interstitial H in amorphous In-Ga-Zn oxide (In:Ga:Zn = 4:1:1), 174-atom sample no. 5, Fermi level at the conduction band minimum, against ½H2
functional: HSE06 (relaxed in HSE06)
remark: a learned potential made the glass; not checked against measurements
formation energy E$_{f}$ at the most favorable site for charge -1, with the -1 state restricted to the hydride: 0.52 eV

Nb [Im-3m], Ga on Nb's site
functional: DFT-PBEsol
remark: this method makes the host too soft in shear; this method missed its lab check
slope of the defect formation energy versus biaxial strain in the (110) plane (tensile positive): 17 meV/%
formation energy change per unit tensile strain under [100] uniaxial stress: 11 meV/%

adsorbate-free W (110) facet, C atom (in CH3; bonded to 3 H, and to 3 W of the surface) of reacted Pt(MeCp)Me3 (split into C8H13Pt (on W) and CH3 (on W)), surface coverage 0.88 nm⁻²
functional: PBEsol ΔSCF on r²SCAN+rVV10 geometries
remark: its lab check passed, but had no case like this; other products may be lower
C 1s BE (vs. E$_{F}$, one-point calibration to experiment): 284.25 eV

gas-phase ion-pair formation e⁻ + TiCl3(OPh) → TiCl2(OPh)⁺ + Cl⁻ + e⁻
functional: PBE0-D3(BJ)//ωB97X-D3(BJ)
remark: not checked against measurements; a ground state's spin is unsure
thermochemical reaction threshold ΔE(0 K): 8.42 eV

non-polar orthorhombic (Pbcn) HfO2, clamped to the polar phase's (001) plane at +2% biaxial strain, in its own lowest orientation
functional: HSE06 on r²SCAN+rVV10 geometries
remark: not checked against measurements
theoretical E$_{gap}$: 6.1 eV

rutile polymorph of TiO$_{2}$, (111) thin film with 25% of the strain needed to lattice-match WO$_{2}$, C2/c structure, referred to ideal rutile axes a ≤ b
functional: r²SCAN+rVV10
remark: not checked against measurements
a: 4.624 Å
lattice constant b: 4.624 Å
cell parameter along the c axis: 2.942 Å
cell volume per formula unit: 31.45 Å3
maximum lattice angle deviation from 90°: 0.9 deg

Si etch reaction in which OH⁻(aq) accompanied by N(CH$_{3}$)$_{4}$⁺(aq) cleaves the Si-Si bond of the model cluster SiH$_{2}$(SiH$_{3}$)-SiH$_{3}$, associative route in 1 M pre-associated etchant with 3 extra explicit solvent waters
functional: r²SCAN-D4/SMD//B3LYP-D4
remark: this method missed its lab check
free energy of the pre-reaction complex with respect to the isolated reactants at 25 °C: 32.2 kJ/mol
Gibbs free energy of the first transition state (Si-O bond formation) relative to the separated reactants at 25 °C: 49.4 kJ/mol
ΔG of the first intermediate (adduct) vs. separated reactants at 25 °C: 32.8 kJ/mol
second-intermediate free energy referenced to the free reactants (bond broken, entering group bonded to the centre, 25 °C): 38.1 kJ/mol
product-complex free energy at 25 °C, referenced to the free reactants: -61.7 kJ/mol

3C-SiC [F-43m], Be on C's site, charge +4, Be relaxed off the site, like an interstitial beside a vacancy, no free-carrier scattering, 1e20 defects/cm³
functional: PBEsol (partly with r²SCAN force constants) + T-matrix and Boltzmann transport
remark: the same calculation in r2SCAN missed its lab check on dopants that give free carriers; the defect's scattering is probably a little low; may not be converged in the phonon mesh; from a small supercell, whose images affect the defect strongly
decrease in the lattice contribution to the thermal conductivity at 300 K: 57 %
increase in thermal resistivity at 300 K: 2.8 m K/kW

Ga-substituted wurtzite Al$_{0.83}$Sc$_{0.17}$N (33.3% cation-site substitution), relaxed lattice parameters and positions (zero stress), one Al$_{24}$Ga$_{16}$Sc$_{8}$N$_{48}$ SQS, no configurational averaging
functional: r²SCAN+rVV10
static dielectric tensor component ε$_{11}$ = ε$_{22}$ at constant strain (3 ∥ c): 9.22
ε$_{∥}$(0) for E ∥ c at fixed strain: 11.09

CoSi [P2$_{1}$3], suspended 0.59 nm diameter [111]-oriented nanowire, 20 atoms/cell, cell formula Co$_{10}$Si$_{10}$
functional: PBEsol on rescaled r²SCAN geometries
remark: a lower magnetic state may have been missed
density of states at the Fermi level: 1.25 states/(eV atom)

wurtzite GaN with Zn on 18.8% of the cation sites and compensating vacancies on 6.25% of the N sites, stress-free, one quasi-random Ga39Zn9N45 cell, lowest unconstrained path found for polarization reversal in 48 formula units
functional: DFT-r2SCAN
remark: not checked against measurements
polarization reversal barrier: 91.0 meV per formula unit

rock salt Al0.75Sc0.25N with B on 8.33% of the cation sites, stress-free, one quasi-random Al32Sc12B4N48 cell
functional: HSE06 on r²SCAN+rVV10 geometries
remark: the same calculation in r2SCAN+rVV10 missed its lab check
E − E$_{wz}$: 182.0 meV per formula unit

aqueous cleavage of the Hf-O bond of Hf(OH)3-OTi(OH)3 (a cluster model of doped or mixed HfO2) by acid hydrolysis with H3O⁺, hydrolysis in 1 M etchant with 3 extra explicit solvent waters
functional: LC-ωPBE-D3(BJ)/SMD//B3LYP-D4
remark: this method missed its lab check; the change with temperature is unreliable; the metal has fewer neighbors than in many solids, so may react far more easily than its film; the metal may hold too few waters; ωB97M-V's barriers on metals are below measured ones; forms with a further bridge, which can be much lower, were left out
base-10 logarithm of the per-bond Eyring rate in s⁻¹ at 80 °C and an etchant concentration of 1 mol L⁻¹: 1.3
base-10 logarithm of the per-bond Eyring rate in s⁻¹ at 160 °C and an etchant concentration of 1 mol L⁻¹: 3.2

Al-Nb co-doped m-ZrO$_{2}$ (P21/c), 12.5 cat% Al and 12.5 cat% Nb, relaxed lattice parameters and positions (zero stress), one Zr$_{24}$Al$_{4}$Nb$_{4}$O$_{64}$ SQS, no configurational averaging
functional: DFT-HSE06
direction-averaged clamped-strain static permittivity: 20.3
lowest principal low-frequency permittivity at constant strain, electronic plus ionic: 16.7
middle eigenvalue of the static dielectric tensor at fixed strain: 20.9
ε$_{max}$^S (static, largest principal value): 23.4

the aqueous conversion of [MnF3(H2O)3] (octahedral, quintet) to [MnF3(H2O)2] (square pyramidal, quintet), balanced by liquid water
functional: PBE0-D3(BJ)/SMD//B3LYP-D4 with no outer waters
remark: not checked against measurements
standard Gibbs energy change (ΔG°, 25 °C): 5.3 kJ/mol

HfZrO$_{4}$ [Pc], missing Zr atom, polar orthorhombic phase, Hf and Zr in alternate (001) planes, charge -3, spin 1/2, about C1 symmetry, nucleus: Zr with 7 O at 2.03 to 2.28 Å, 3.2 Å from the atom with the most spin
functional: DD-PBE0 on HSE06 geometries
remark: this charge is never the stable one; the isotropic part is numerically unsure by about 3 MHz; the isotropic part lacks core polarization
a$_{iso}$(⁹¹Zr): 2.09 MHz